Simulation summary

HISS gives a Zr dopant on a Hf site in baddeleyite-type hafnium dioxide (M_tot = 0 μ_B at q = 0, M_tot = 1 μ_B at q = -1) a mass-weighted displacement ΔQ between charge states 0 and -1 of 1.62 amu^½ Å and a ΔR_max between charge states 0 and -1 of 0.17 Å.

HSE06 gives a near-interface N dangling bond with two Si back bonds for Si3N4 on polar-oriented GaN (Si3N4/GaN interface #2 (N-polar, (000-1)), 3.4 Å on the amorphous Si3N4 side) (remark: one site in one model; the defect moves or rebonds away from this site; this method missed its lab check; includes rebonding) a mass-weighted displacement ΔQ between charge states +1 and 0 of 6.7 amu^½ Å.

r²SCAN predicts that S on O's site next to a vacancy of O in α-quartz SiO2 (space group P3221) (net spin 1 μB at charge +1 and 0 μB at charge 0, in a metastable form at charge +1) (remark: one charge is never the lowest (negative U)) has a mass-weighted displacement ΔQ between charge states +1 and 0 of 1.82 amu^½ Å and a ΔR_max between charge states +1 and 0 of 0.12 Å.

r²SCAN predicts that a Hg dopant on a Ga site in indium gallium zinc oxide (space group P2/m) (ordered-cation model, N↑ − N↓ equivalent to 1 μB at q = 0 and 0 μB at q = -1) has a mass-weighted displacement ΔQ between charge states 0 and -1 of 1.85 amu^½ Å and a ΔR_max between charge states 0 and -1 of 0.15 Å.

HSE06 gives a Ta dopant on a Ga site in hexagonal gallium mononitride (M_tot = 0 μ_B at q = +2, M_tot = 1 μ_B at q = +1) a mass-weighted displacement ΔQ between charge states +2 and +1 of 1.80 amu^½ Å and a ΔR_max between charge states +2 and +1 of 0.10 Å.

HSE06 predicts that a near-interfacial C atom occupying one Si site in a stack of SiO2 on the polar planes of 4H-SiC (SiO2 on carbon-face (000-1) 4H-SiC, site in the SiC 1.4 Å away from interface 2, with 4 nearest-neighbour C) (remark: one site in one model; one charge is only metastable; includes a wider rearrangement of the stack; this method missed its lab check; includes rebonding) has a mass-weighted displacement ΔQ between charge states 0 and -2 of 9.9 amu^½ Å.

r²SCAN gives an Au dopant on a Si site in β-trisilicon tetranitride (space group P6_3/m) (M_tot = 1 μ_B at q = 0, M_tot = 0 μ_B at q = -1) (remark: the spin is unsure) a mass-weighted displacement ΔQ between charge states 0 and -1 of 1.86 amu^½ Å and a ΔR_max between charge states 0 and -1 of 0.15 Å.

r²SCAN gives an interstitial Fe atom in 4H-carborundum (total spin moment of 0 μB in the +2 charge state and 1 μB in the +1 charge state, with a metastable structure in the +1 charge state) a mass-weighted displacement ΔQ between charge states +2 and +1 of 0.82 amu^½ Å and a ΔR_max between charge states +2 and +1 of 0.06 Å.